Hf$_{0.5}$Zr$_{0.5}$O$_2$ on Si(001) with an interfacial SiO$_2$ layer, Si atom (bonded to 1 H at 1.72 Å and 4 Si at 2.33 to 2.52 Å; bonded to the added H; 7.4 Å into the Si from the Si/SiO2 interface at the channel's upper face) at interstitial H (charge -1; 7.4 Å into the Si from the Si/SiO2 interface at the channel's lower face) in a stack by r2SCAN ΔSCF on HSE06 geometries (remark: atoms' shifts narrowly missed their lab check; one small model of the interface; the frozen core made Si's shifts 12% too large in test molecules) → core-level Si 2p binding-energy shift (relative to the same atom without the defect) -0.44 eV
monoclinic HfO2(001) on amorphous SiO2, Si atom (bonded to 4 O at 1.59 to 1.81 Å; 3.5 Å from the defect's centre; 1.8 Å into the amorphous SiO2 from the interface) at an O vacancy with added 2 H (charge +4; 0.5 Å into the amorphous SiO2 from the interface) in a stack by HSE06 ΔSCF (remark: atoms' shifts narrowly missed their lab check; one small model of the interface; atoms move off their sites; the passivant doesn't stay bonded at the defect; the frozen core made Si's shifts 12% too large in test molecules) → core-level Si 2p binding-energy shift (relative to the same atom without the defect) 1.85 eV
nitrided SiO$_2$ on the 4H-SiC{0001} faces, Si atom (bonded to 2 O at 1.64 to 1.66 Å, 1 C at 2.00 Å and 1 Si at 2.53 Å; 1.4 Å from the defect's centre; 1.3 Å into the amorphous SiO2 from the interface at the C face (000-1) of 4H-SiC) at an O vacancy (charge 0; 1.5 Å into the amorphous SiO2 from the interface at the C face (000-1) of 4H-SiC) in a stack by r2SCAN ΔSCF on HSE06 geometries (remark: atoms' shifts narrowly missed their lab check; one small model of the interface; the frozen core made Si's shifts 12% too large in test molecules) → core-level Si 2p binding-energy shift (relative to the same atom without the defect) -0.73 eV
Si$_{0.5}$Ge$_{0.5}$(001)/SiO$_2$ heterostructure with the Si$_{0.5}$Ge$_{0.5}$ epitaxially strained to Si, Si atom (bonded to 3 O at 1.64 to 1.66 Å and 1 Si at 2.51 Å; 1.3 Å from the defect's centre; 3.7 Å into the amorphous SiO2 from the interface) at an O vacancy (charge 0; 4.5 Å into the amorphous SiO2 from the interface) in a stack by PBEsol ΔSCF on HSE06 geometries (remark: atoms' shifts narrowly missed their lab check; one small model of the interface; the alloy is an ordered stand-in; a final state kept from drawing electrons into an empty level; the frozen core made Si's shifts 12% too large in test molecules; includes this model's interface dipole) → core-level Si 2p binding-energy shift (relative to the mean line inside the Si0.5Ge0.5 without the defect) 3.68 eV, initial-state part of the Si 2p shift (relative to the mean line inside the Si0.5Ge0.5 without the defect) 1.84 eV, final-state (screening) part of the Si 2p shift (relative to the mean line inside the Si0.5Ge0.5 without the defect) 1.84 eV
amorphous SiO2 on amorphous InGaZnO4 (model 2), Si atom (bonded to 4 O at 1.58 to 1.72 Å; 2.9 Å from the defect's centre; 1.3 Å into the amorphous SiO2 from the interface) at an O vacancy (charge +2; 2.9 Å into the amorphous SiO2 from the interface) in a stack by HSE06 ΔSCF (remark: atoms' shifts narrowly missed their lab check; one small model of the interface; includes a wider rearrangement of the stack; atoms move off their sites; the frozen core made Si's shifts 12% too large in test molecules; not converged with the cell's size) → core-level Si 2p binding-energy shift (relative to the same atom without the defect) 1.11 eV
amorphous Hf0.5Zr0.5O2 on amorphous SiO2, Si atom (bonded to 4 O at 1.57 to 1.73 Å; 2.1 Å from the defect's centre; 1.6 Å into the amorphous SiO2 from the interface) at an O vacancy (charge +2; 3.1 Å into the amorphous SiO2 from the interface) in a stack by PBEsol ΔSCF on HSE06 geometries (remark: atoms' shifts narrowly missed their lab check; one small model of the interface; includes a wider rearrangement of the stack; the frozen core made Si's shifts 12% too large in test molecules) → core-level Si 2p binding-energy shift (relative to the mean line inside the amorphous SiO2 without the defect) 0.63 eV, initial-state part of the Si 2p shift (relative to the mean line inside the amorphous SiO2 without the defect) 0.88 eV, final-state (screening) part of the Si 2p shift (relative to the mean line inside the amorphous SiO2 without the defect) -0.25 eV
4H-SiC in P6$_3$mc, Be dopant on a Si site complexed with a P dopant on a C site (Be$_{Si}$–P$_{C}$), 4H polytype, charge +1, on the Si site with 4 C at 1.89 to 1.90 Å and the C site with 4 Si at 1.89 Å, atom: Si with 3 C at 1.85 to 1.88 Å and 1 P at 2.19 Å, 2.2 Å from the defect by PBEsol ΔSCF on r2SCAN geometries (remark: such values missed their lab check; the ground state's spin is unsure; the frozen core may make Si's shifts 10 to 20% too large; less sure, as charge may have moved towards the hole) → core-level Si 2p binding-energy shift (relative to the same site in the perfect crystal) 0.25 eV, core-level Si 2p binding-energy shift (relative to the mean over Si's sites in the perfect crystal) 0.27 eV
SiO$_2$-covered Si(001), Si atom (bonded to 3 Si at 2.34 to 2.40 Å and 1 As at 2.39 Å; bonded to the added As; 1.9 Å into the Si from the interface) at a Si dangling bond (backed by three Si, a model of the Pb1 centre) with As in place of the Si (charge 0; 0.5 Å into the Si from the interface) in a stack by r2SCAN ΔSCF on HSE06 geometries (remark: atoms' shifts narrowly missed their lab check; one small model of the interface; the frozen core made Si's shifts 12% too large in test molecules) → core-level Si 2p binding-energy shift (relative to the same atom without the defect) 0.27 eV
amorphous Al$_2$O$_3$ film on amorphous SiO$_2$, Si atom (bonded to 3 O at 1.64 Å and 1 Si at 2.50 Å; 1.3 Å from the defect's centre; 1.9 Å into the amorphous SiO2 from the interface) at an O vacancy (charge 0; 2.9 Å into the amorphous SiO2 from the interface) in a stack by HSE06 ΔSCF (remark: atoms' shifts narrowly missed their lab check; one small model of the interface; the frozen core made Si's shifts 12% too large in test molecules) → core-level Si 2p binding-energy shift (relative to the mean line inside the amorphous SiO2 without the defect) -1.06 eV
Si$_3$N$_4$-covered Si(111), Si atom (bonded to 4 N at 1.66 to 1.82 Å; 2.3 Å from the defect's centre; 4.6 Å into the amorphous Si3N4 from the interface) at interstitial H (charge +1; 3.3 Å into the amorphous Si3N4 from the interface) in a stack by PBEsol ΔSCF on HSE06 geometries (remark: atoms' shifts narrowly missed their lab check; one small model of the interface; the frozen core made Si's shifts 12% too large in test molecules) → core-level Si 2p binding-energy shift (relative to the same atom without the defect) 1.03 eV, initial-state part of the Si 2p shift (relative to the same atom without the defect) 1.04 eV, final-state (screening) part of the Si 2p shift (relative to the same atom without the defect) -0.01 eV
SiO$_2$-covered Si$_3$N$_4$, Si atom (bonded to 3 O at 1.65 to 1.68 Å and 1 Si at 2.38 Å; 1.3 Å from the defect's centre; 1.5 Å into the amorphous SiO2 from the interface) at an O vacancy (charge -1; spin moment 1 μB; 0.4 Å into the amorphous SiO2 from the interface) in a stack by HSE06 ΔSCF (remark: atoms' shifts narrowly missed their lab check; one small model of the interface; the mean of any spin-split line; the carrier is trapped on other atoms nearby; the frozen core made Si's shifts 12% too large in test molecules; includes this model's interface dipole) → core-level Si 2p binding-energy shift (relative to the mean line inside the amorphous Si3N4 without the defect) 0.37 eV